According to PBEsol + Landauer transport, Ta solute at the Σ5(001) twist GB in bcc Mo (substituting for Mo, 1.01 solute atoms per nm²) (remark: the same calculation in r2SCAN missed its lab check on pure metals' clean boundaries; may not be converged) has a segregation-induced change in GB specific resistance of 0.010 fΩ m², a RA product of 1.08 fΩ m², a mean electron reflection probability of 57.9 % and a Landauer conductance per unit cross-sectional area of 0.5355 ×10¹⁵ S/m².
According to PBEsol + Landauer transport, F at the asymmetric grain boundary (Σ75, 52.2°, (3 $\bar{4}$ 0)/(2 $\bar{1}$1 10)) in face-centered cubic Cu (lowest arrangement found, 2.09 solute atoms per nm²) (remark: the same calculation in r2SCAN missed its lab check on pure metals' clean boundaries; includes any change in the boundary's own structure) has a segregation-induced change in GB specific resistance of 0.134 fΩ m².
At the LAK + Landauer transport level, Ta solute at the (11$\bar{2}$3)[1$\bar{1}$00] STGB in hcp Ru (substituting for Ru, 1.21 solute atoms per nm²) (remark: the same calculation in r2SCAN missed its lab check on pure metals' clean boundaries; may not be converged) shows a segregation-induced change in GB specific resistance of 0.004 fΩ m², a RA product of 0.661 fΩ m², a mean electron reflection probability of 53.6 % and a Landauer conductance per unit cross-sectional area of 0.8113 ×10¹⁵ S/m².